{"formula": "Zn2CrFe3O8", "sg": "R-3m", "xc": "PBE+U", "ΔHf [eV per atom]": -1.88}
{"formula": "IrPt3Si4", "sg": "Pm, monoclinic", "xc": "MS2", "remark": "doubtful: it includes the strain energy of another functional's geometry", "ΔHf [eV per atom]": -0.59}
{"formula": "ordered Ta0.875Nb0.125C", "sg": "C2/m, monoclinic", "xc": "r2SCAN+D3(BJ)", "remark": "doubtful: it includes the strain energy of another functional's geometry", "ΔHf [eV per atom]": -0.75}
{"formula": "Pb3Si5", "sg": "Pmm2", "xc": "DFT (PBEsol)", "ΔHf [eV per atom]": 0.36}
{"formula": "CuO4Sn3", "sg": "Pmm2, orthorhombic", "xc": "DFT (PBEsol)", "remark": "doubtful: it includes the strain energy of another functional's geometry", "ΔHf [eV per atom]": -1.12}
{"formula": "Ge5Si7", "sg": "P3m1, trigonal", "xc": "DFT (PBEsol)", "ΔHf [eV per atom]": 0.03}
{"formula": "AlO6Sb2Ti", "sg": "Pmm2, orthorhombic", "xc": "DFT (LDA)", "remark": "doubtful: it includes the strain energy of another functional's geometry", "ΔHf [eV per atom]": -2.30}
{"formula": "K2ZnZrSe4", "sg": "F-43m", "xc": "DFT (PBE)", "ΔHf [eV per atom]": -0.84}
{"formula": "CaNi2O4Sr", "sg": "Pmmm, orthorhombic", "xc": "PBE+U", "ΔHf [eV per atom]": -2.02}
{"formula": "Pt3PdGeSi3", "sg": "Pm", "xc": "revTPSS", "remark": "doubtful: it includes the strain energy of another functional's geometry", "ΔHf [eV per atom]": -0.64}
{"formula": "CaO6PbSnTi", "sg": "F-43m, cubic", "xc": "DFT (PBEsol)", "ΔHf [eV per atom]": -2.27}
{"formula": "As3In7P4", "sg": "Cm, monoclinic", "xc": "PET-OMAD-S (machine-learned potential)", "ΔHf [eV per atom]": -0.20}
{"formula": "BiLaO3", "sg": "R3c, rhombohedral", "xc": "DFT (PBE)", "remark": "doubtful: it includes the strain energy of another functional's geometry", "ΔHf [eV per atom]": -2.29}
{"formula": "InSi", "sg": "P6_3mc, hexagonal", "xc": "DFT (LDA)", "ΔHf [eV per atom]": 0.46}
{"formula": "Li2NbO6P", "sg": "R3, rhombohedral", "xc": "DFT (r2SCAN)", "remark": "doubtful: it includes the strain energy of another functional's geometry", "ΔHf [eV per atom]": -2.41}
{"formula": "MoAl4", "sg": "Immm", "xc": "RPBE", "remark": "doubtful: it includes the strain energy of another functional's geometry", "ΔHf [eV per atom]": 0.12}